Crystal & System & Functional & Pull-back force on AlF at 72.1 fs [eV/Å] & Pull-back force on AlF at 87.09 fs [eV/Å] & Pull-back force on AlF at 107.18 fs [eV/Å] & Pull-back force on AlF at 141.3 fs [eV/Å] \\
\hline
initially clean Al(100) with 12.6 F atoms added per nm² & recoil ejection of AlF from the surface, kick along the outward normal to the group AlF as a whole with ligands that it shared with its neighbours, which has 5 Al-F, 2 Al-Al and 1 F-Al bonds to the surface and whose Al lies 1.16 Å below the highest atom, 1.27 nm² cell at 0 K, one trajectory after a recoil of 13.35 eV & r²SCAN molecular dynamics & 1.54 & 2.25 & 2.61 & 0.03 \\